DFT results

We ran DFT-r2SCAN on BeCN<sub>2</sub> (I-4m2) and found that its ρ is 2.15 g/cc, its ΔE vs. competing phases is -25 meV/atom and its E<sub>coh</sub> is 5.79 eV per atom. As measured, RbClO4 (Pnma) has a density of 3.01 g/cm³. When RbClO4 (P-3m1) is calculated with r²SCAN+rVV10, the ρ is 2.57 g/cc, the ΔE vs. competing phases is 74 meV/atom and the E<sub>coh</sub> is 2.99 eV per atom. When La2O3 (P-3m1) is measured, the formation enthalpy is -428.7 kcal/mol (hexagonal, 298.15 K). When hexagonal La2O3 (P-3m1) is calculated with DFT-r2SCAN, the formation enthalpy is -3.7 eV per atom. When CsLa<sub>2</sub>Br<sub>4</sub>Cl (I4/mcm) is calculated with r²SCAN+rVV10, the ρ is 4.94 g/cc, the ΔE vs. competing phases is 35 meV/atom and the E<sub>coh</sub> is 4.21 eV per atom. We ran r²SCAN+D4 on Lu2Mo3O12 (Fmm2) and found that its formation enthalpy is -2.6 eV per atom. When SCl4 (I-43m) is calculated with PBE+D3, the formation enthalpy is -0.3 eV per atom. We ran DFT-PBE on Nb8C4Te7 (P3m1) and found that its average volume per atom is 22 Å³/atom. We ran DFT-PBE on Li<sub>2</sub>Be<sub>5</sub>H<sub>12</sub> (I-4) and found that its ρ is 0.72 g/cc, its ΔE vs. competing phases is 28 meV/atom and its E<sub>coh</sub> is 2.70 eV per atom. We ran DFT-r2SCAN on MnPdAu (I4mm) and found that its average volume per atom is 16 Å³/atom. When monoclinic CeRu5Al4 (C2/m) (ISPIN = 1) is calculated with DFT-r2SCAN, the ρ is 8.63 g/cc, the E<sub>coh</sub> is 5.60 eV per atom and the total DOS at the Fermi energy is 0.463 per eV per atom. Measurements on Cu3SbS4 (famatinite, I-42m) find a band gap of 0.74 eV (298 K). When Cu3SbS4 (Pmn21) is calculated with DFT-HSE06, the theoretical E<sub>g</sub> is 0.5 eV. We ran DFT-r2SCAN on Cs<sub>2</sub>LiFe<sub>2</sub>S<sub>4</sub> (C2) and found that its ρ is 3.68 g/cc, its ΔE vs. competing phases is -4 meV/atom and its E<sub>coh</sub> is 3.83 eV per atom. We ran r²SCANh on HfSnO<sub>4</sub> (P2/c) and found that its average volume per atom is 12 Å³/atom. When Sr<sub>2</sub>Mg<sub>3</sub>H<sub>10</sub> (C2/m) is calculated with DFT-r2SCAN, the theoretical direct gap E<sub>g</sub>^dir is 3.74 eV. We ran r²SCAN+U on FeO (P2<sub>1</sub>/c) and found that its spin polarisation of the current along its most favourable direction is 0.0 %, its maximal altermagnetic spin-splitting energy is 0.00 eV, its average AM spin splitting is 0.000 eV and its E(lowest non-altermagnetic order) − E(lowest altermagnetic order) is -18.6 meV per magnetic atom. We ran DFT-r2SCAN on MnCoSi4 (P4/mmm) and found that its ρ is 4.96 g/cc, its E<sub>coh</sub> is 4.66 eV per atom and its total DOS at the Fermi energy is 0.458 per eV per atom. When Li3CoO4 (P2/c) is calculated with r²SCAN+U+rVV10, the formation enthalpy is -1.6 eV per atom. We ran r²SCAN+U on Cr<sub>2</sub>SiO<sub>5</sub> (C2/c) and found that its ρ is 4.77 g/cc and its ΔE vs. competing phases is 128 meV/atom. We ran r²SCAN+D4 on SbBO2F2 (Cc) and found that its average volume per atom is 12 Å³/atom. We ran DD-r²SCANH with spin-orbit coupling on KAuF<sub>4</sub> (I4/mcm) and found that its DD-r2SCANH minimum direct gap minus fundamental gap is 0.01 eV. We ran DFT-PBE on CaFe<sub>3</sub>O<sub>4</sub> (P4<sub>2</sub>/mmc) and found that its average volume per atom is 11 Å³/atom. When LuHf<sub>2</sub>Ir<sub>3</sub>Sn<sub>3</sub> (I-4m2) is calculated with DFT-r2SCAN, the magnetic moment is 0.0 μB/atom. When Cu2Ta3S6 (Cm) is calculated with DFT-PBE, the average volume per atom is 18 Å³/atom. When Sr<sub>3</sub>Tb<sub>2</sub>Si<sub>3</sub>O<sub>12</sub> (Pnma) is calculated with DFT-r2SCAN, the ρ is 5.09 g/cc and the ΔE vs. competing phases is 35 meV/atom.